At the RPA, on RPBE's structures level, a (0001)-oriented surface of rhombohedral Ni$_3$InSnS$_2$ (nickel indium tin sulfide) (No. 166) (sites: 2) shows a CO adsorption energy (RPA) of -0.18 eV.